Calculated properties

rev-vdW-DF2 gives MoOI adsorbed on O-precovered Mo(110) with 6.2 O atoms per nm² (supercell area of 1.12 nm²) (remark: the layer rearranges into a higher form than its reference, and a lower one may exist) a shortest molybdenum-molybdenum bond from adsorbate to surface of 2.37 Å, a minimum bond length from adsorbed-species iodine to surface molybdenum of 2.88 Å, a minimum bond length from adsorbed-species oxygen to surface molybdenum of 2.14 Å, a r(Mo–I) within the adsorbate of 2.75 Å and a r(Mo–O) within the adsorbate of 2.13 Å.